Simulation summary

Li₄Sc₃SbS₈ [R3̄m]; r²SCAN; average electron effective mass: 0.84 m_0
Cs2Hg3Sn2S8 [P-1]; r²SCAN+rVV10; average electron effective mass: 0.34 m_0
Sr₂MnCl₆ [P2₁/c]; r²SCAN+U+rVV10; average electron effective mass: 4.50 m_0
LiBiO₃ [Pccn]; r²SCAN; average electron effective mass: 0.32 m_0
CsRb₂Cu₃As₂ [R3̄m]; r²SCAN+rVV10; average electron effective mass: 0.41 m_0
Al₂B₁₂H₁₂ [Fm3̄]; r²SCAN; average electron effective mass: 0.91 m_0
K₅IrO₆ [C2/m]; r²SCAN; average electron effective mass: 27.00 m_0
Pr₂W₂O₉ [P2₁/c]; r²SCAN; average electron effective mass: 4.00 m_0